First-principles data

formula	space group	theory	result
scandium gold silicide Sc5Au2Si2	Cmce, no. 64	r2SCAN	ε_2^inter(3 eV) 11; ε_2^inter(5 eV) 8.0
Sr2Cu2Au	C2/m	r2SCAN	ε_2^inter(0.5 eV) 57; ε_2^inter(0.75 eV) 42; ε_2^inter(1 eV) 27; ε_2^inter(1.25 eV) 20; ε_2^inter(1.5 eV) 15; ε_2^inter(2 eV) 11
Y-Ga-Sn compound YGaSn2	P4/mmm, no. 123	r2SCAN	ε_2^inter(3 eV) 13; ε_2^inter(5 eV) 6.9
Ba-Mg-Al compound BaMg3Al2	C2/m, no. 12	r2SCAN	ε_2^inter(0.5 eV) 55; ε_2^inter(0.75 eV) 34; ε_2^inter(1 eV) 30; ε_2^inter(1.25 eV) 26; ε_2^inter(1.5 eV) 24; ε_2^inter(2 eV) 22
Y-Hf-Pd compound Y2HfPd9	P4/mmm, no. 123	r2SCAN	ε_2^inter(0.5 eV) 15; ε_2^inter(0.75 eV) 5.1; ε_2^inter(1 eV) 10; ε_2^inter(1.25 eV) 4.3; ε_2^inter(1.5 eV) 4.4; ε_2^inter(2 eV) 24
TbTiGe	I4/mmm	r2SCAN	ε_2^inter(3 eV) 11; ε_2^inter(5 eV) 8.7
cubic V4GaS8	-	r2SCAN	ε_2^inter(3 eV) 6.5; ε_2^inter(5 eV) 9.9
hafnium ruthenium phosphide Hf3Ru4P4	Immm, no. 71	r2SCAN	ε_2^inter(3 eV) 18; ε_2^inter(5 eV) 12
Sr3Ir2Ga9	Immm	r2SCAN	ε_2^inter(3 eV) 14; ε_2^inter(5 eV) 7.2
Ir-In-Al compound Ir3InAl2	P4/mmm, no. 123	r2SCAN	ε_2^inter(0.5 eV) 41; ε_2^inter(0.75 eV) 28; ε_2^inter(1 eV) 20; ε_2^inter(1.25 eV) 14; ε_2^inter(1.5 eV) 12; ε_2^inter(2 eV) 14
diruthenium phosphide	Pnma, no. 62	r2SCAN	ε_2^inter(0.5 eV) 60; ε_2^inter(0.75 eV) 48; ε_2^inter(1 eV) 41; ε_2^inter(1.25 eV) 28; ε_2^inter(1.5 eV) 31; ε_2^inter(2 eV) 31
Nb3W2Mo3	Immm	r2SCAN	ε_2^inter(3 eV) 20; ε_2^inter(5 eV) 24
Y2PtGe3	Fmmm	r2SCAN	ε_2^inter(0.5 eV) 22; ε_2^inter(0.75 eV) 17; ε_2^inter(1 eV) 18; ε_2^inter(1.25 eV) 14; ε_2^inter(1.5 eV) 20; ε_2^inter(2 eV) 25
Er-Pt-Ga compound Er3Pt2Ga9	Immm, no. 71	r2SCAN	ε_2^inter(3 eV) 18; ε_2^inter(5 eV) 9.2
CaZn2Sn2	P4/nmm	r2SCAN	ε_2^inter(0.5 eV) 36; ε_2^inter(0.75 eV) 15; ε_2^inter(1 eV) 11; ε_2^inter(1.25 eV) 8.6; ε_2^inter(1.5 eV) 16; ε_2^inter(2 eV) 28
La-Ta-Co compound LaTaCo	P4/nmm, no. 129	r2SCAN	ε_2^inter(3 eV) 20; ε_2^inter(5 eV) 9.8
W-Mo compound WMo2	C2/m, no. 12	r2SCAN	ε_2^inter(3 eV) 24; ε_2^inter(5 eV) 26
Ta-Nb-Pd compound TaNb6Pd	Pm-3, no. 200	r2SCAN	ε_2^inter(0.5 eV) 148; ε_2^inter(0.75 eV) 86; ε_2^inter(1 eV) 78; ε_2^inter(1.25 eV) 46; ε_2^inter(1.5 eV) 36; ε_2^inter(2 eV) 32
Er-Ni-Sn compound ErNiSn	Pnma, no. 62	r2SCAN	ε_2^inter(0.5 eV) 34; ε_2^inter(0.75 eV) 18; ε_2^inter(1 eV) 19; ε_2^inter(1.25 eV) 19; ε_2^inter(1.5 eV) 19; ε_2^inter(2 eV) 15
BiSb2Te3	P-3m1, no. 164	r2SCAN+rVV10	ε_2^inter(0.5 eV) 20; ε_2^inter(0.75 eV) 19; ε_2^inter(1 eV) 22; ε_2^inter(1.25 eV) 31; ε_2^inter(1.5 eV) 46; ε_2^inter(2 eV) 60
Ti4InC2Bi	P-6m2, no. 187	r2SCAN	ε_2^inter(3 eV) 13; ε_2^inter(5 eV) 12
GaBi	C2/m	r2SCAN+rVV10	ε_2^inter(3 eV) 11; ε_2^inter(5 eV) 2.9
palladium platinum silicide PdPt7Si2	I4/mmm, no. 139	r2SCAN	ε_2^inter(3 eV) 14; ε_2^inter(5 eV) 6.4
Hf-Ru-Pd compound Hf4Ru3Pd	Pmmm, no. 47	r2SCAN	ε_2^inter(0.5 eV) 46; ε_2^inter(0.75 eV) 40; ε_2^inter(1 eV) 26; ε_2^inter(1.25 eV) 22; ε_2^inter(1.5 eV) 21; ε_2^inter(2 eV) 15
La-Ni-Cu compound LaNi5Cu7	Imm2, no. 44	r2SCAN	ε_2^inter(3 eV) 14; ε_2^inter(5 eV) 6.6
Ni3Zn2P	R-3m	r2SCAN	ε_2^inter(0.5 eV) 31; ε_2^inter(0.75 eV) 30; ε_2^inter(1 eV) 31; ε_2^inter(1.25 eV) 34; ε_2^inter(1.5 eV) 30; ε_2^inter(2 eV) 18
Au-In-Ga compound Au2In3Ga9	Immm, no. 71	r2SCAN	ε_2^inter(3 eV) 11; ε_2^inter(5 eV) 2.6
La-Co-Ru-Sn compound La6CoRuSn2	I4/mmm, no. 139	r2SCAN	ε_2^inter(0.5 eV) 25; ε_2^inter(0.75 eV) 22; ε_2^inter(1 eV) 27; ε_2^inter(1.25 eV) 26; ε_2^inter(1.5 eV) 27; ε_2^inter(2 eV) 18
Ca-Au-Ga compound Ca2Au3Ga	Fmmm, no. 69	r2SCAN	ε_2^inter(0.5 eV) 39; ε_2^inter(0.75 eV) 39; ε_2^inter(1 eV) 18; ε_2^inter(1.25 eV) 14; ε_2^inter(1.5 eV) 17; ε_2^inter(2 eV) 9.9
Y3IrPd2Al3	P-62m	r2SCAN	ε_2^inter(0.5 eV) 89; ε_2^inter(0.75 eV) 61; ε_2^inter(1 eV) 33; ε_2^inter(1.25 eV) 22; ε_2^inter(1.5 eV) 15; ε_2^inter(2 eV) 13
yttrium scandium copper germanide Y2ScCu4Ge4	Immm, no. 71	r2SCAN	ε_2^inter(0.5 eV) 35; ε_2^inter(0.75 eV) 22; ε_2^inter(1 eV) 16; ε_2^inter(1.25 eV) 15; ε_2^inter(1.5 eV) 20; ε_2^inter(2 eV) 19
Tb4Sb3	I-43d	r2SCAN+rVV10	ε_2^inter(3 eV) 12; ε_2^inter(5 eV) 11